Calculated properties

At the RPBE on r2SCAN+rVV10 geometries level, Ni/1H-MoTe₂ free-standing monolayer with one Te2 double vacancy, both Te atoms of a column removed (one Ni atom) (remark: not checked against measurements) shows a barrier to cross the sheet from its landing position of 0.78 eV.

At the r²SCAN level, Hf₀.₅Zr₀.₅O₂ with the antipolar Pbca structure (Hf₁₆Zr₁₆O₆₄ SQS supercell, one configuration, matched to the polar phase's (111) plane at -1% biaxial strain, own lowest-energy orientation) (remark: not checked against measurements) shows a shortest axis of the pseudocubic unit cell of 5.015 Å, a second-longest pseudocubic lattice parameter of 5.063 Å and a pseudocubic long-axis length of 5.234 Å.

At the harmonic transition-state theory on optB88-vdW//rev-vdW-DF2 level, the decomposition of surface-bound SiH₄ to surface-bound SiH₃ and H on Rh(111) with 7.0 coadsorbed Cl atoms per nm² (surface cell area 1.01 nm²) (remark: the same calculation in rev-vdW-DF2 missed its lab check on clean surfaces' barriers; an adsorbed state may be short-lived; it may split as it lands) shows a log10(kf/s⁻¹) at 200 °C of 12.7, a log10(kf/s⁻¹) at 300 °C of 12.7 and a log10(kf/s⁻¹) at 400 °C of 12.7.

At the ωB97M-V/SMD//B3LYP-D4 level, the aqueous cleavage of the Si-Cl bond of Si(OSiH3)(OH)2-Cl (a cluster model of SiO2 with leftover Cl) by water (direct mechanism in pure water, no adduct, 3 extra explicit H2O) (remark: this method missed its lab check) shows a ΔG‡ component at 25 °C from the electronic energy in vacuum of -4.6 kJ mol⁻¹, a continuum solvation contribution to ΔG‡ at 25 °C of -4.2 kJ mol⁻¹, a ZPE contribution to ΔG‡ at 25 °C of 5.6 kJ mol⁻¹, a thermal enthalpy contribution to ΔG‡ at 25 °C of 1.6 kJ mol⁻¹ and a contribution of the entropy of activation to ΔG‡ at 25 °C (−TΔS‡) of 41.2 kJ mol⁻¹.

According to PBE0-D3(BJ)//ωB97X-D3(BJ), gaseous Ru(NMe2)2 (name: bis(dimethylamido)ruthenium) (remark: the singlet is spin-contaminated, so the true gap is probably about twice this) has a singlet–triplet electronic energy gap (ES − ET) of 0.24 eV.

At the r2SCAN+rVV10 level, the etch step (*Ge)(*GeH)(*Si)Si(OH) + HCl(g) → (*Ge)(*GeH)SiCl(OH) + *SiH (HCl breaking the Si-Si back bond) on slab of Si₀.₅Ge₀.₅(100) with OH and H bonded to the Si and Ge atoms of each dimer, respectively, on alternating sides of the row (reacting Si initially bonded to O (1.66 Å), Si (2.36 Å), Ge (2.40 Å) and Ge (2.47 Å), breaking the 2.36 Å bond, cell area 1.22 nm²) (remark: one random arrangement of the alloy) shows a Si-Cl distance at the transition state (a bond that the reaction forms) of 3.00 Å, a Si-H distance at the transition state (a bond that the reaction forms) of 1.84 Å, a chlorine–hydrogen separation in the transition state for the bond that breaks of 1.83 Å, a scissile Si–Si bond length in the transition-state geometry of 2.62 Å and a lower bound on the imaginary frequency of the transition state of 770 cm⁻¹.

According to HSE06 on r2SCAN geometries, a Zn atom (bonded to 4 O; 3.67 Å from the defect) at an O vacancy holding two H (charge +2; as one H on metal and a hydroxyl; the missing O was bonded to 3 In; nearest metals In at 2.0 Å, In at 2.2 Å, In at 2.2 Å, Ga at 3.0 Å and Zn at 3.1 Å) in In-Ga-Zn oxide (amorphous, 4:2:3 metal atomic ratio) (remark: such values missed their lab check; a learned potential made the glass) has a C_Q(⁶⁷Zn) of -32.5 MHz.

According to r²SCAN, an argon interstitial (Arᵢ) in diamond cubic Si (remark: may be far off, from a poor partition) has a Bader charge of the Ar atom in charge state 0 of -0.25 e.